Calculated properties

wurtzite aluminum nitride in P6$_{3}$mc, hexagonal, Mg–Mg defect pair (Mg$_{\mathrm{Al}}$–Mg$_{\mathrm{Al}}$), charge -1, spin 1/2, about Cs symmetry, nucleus: Al with 4 N at 1.85 to 1.90 Å, 2.95 Å from the atom with the most spin by DD-PBE0 on HSE06 geometries → quadrupole coupling constant C$_{Q}$(²⁷Al) -3.97 MHz, N↑ − N↓ in the atom's Voronoi cell -0.004 electrons
a-InGaO (In:Ga = 3:1), O atom (bonded to 3 In and 1 Ga; to 2 In and 2 Ga without the defect; 3.57 Å from the defect) at an O vacancy (charge 0; the missing O was bonded to 2 In and 2 Ga; nearest metals Ga at 1.7 Å, In at 2.3 Å, Ga at 2.4 Å, In at 2.5 Å and Ga at 3.5 Å) by r²SCAN (remark: such values missed their lab check; a learned potential made the glass; the structure isn't a minimum in HSE06; it may ionize in a larger cell) → C_Q(¹⁷O) -3.14 MHz, EFG asymmetry parameter η 0.03
zirconium disilicide in Cmcm, orthorhombic, diffusion of interstitial P, kick-out configuration with P in place of Si at the energy minimum, transport along the fastest axis [100] by PBEsol + harmonic transition-state theory on rescaled r²SCAN geometries and vibrations (remark: not checked against measurements; one saddle of the network is mostly a move of host atoms, with an assumed prefactor; a lower path may have been missed; most of the impurity would be trapped at vacancies, so a measured diffusivity would be lower) → log10 diffusivity (m²/s, T = 100 °C) -20.2, log10 diffusivity (m²/s, T = 400 °C) -14.2, log10 diffusivity (m²/s, T = 800 °C) -11.5, activation energy for diffusion from the Arrhenius slope at 400 °C 0.98 eV, base-10 logarithm of the Arrhenius prefactor for diffusion in m²/s at 400 °C -6.9
SiF$_{3}$-SiH(SiH$_{3}$)$_{2}$ (Si cluster model), second transition state of Si-Si bond hydrolysis in water, 3 further explicit waters, in pure water, associative path; at this point: Si-O forms by B3LYP-D4/C-PCM → internuclear distance of the scissile Si–Si bond to the leaving group 2.348 Å, absolute value of the imaginary frequency 65 cm-1, Si···O distance for the bond being formed 2.584 Å, angle between the incoming and leaving groups at the reaction center 81 deg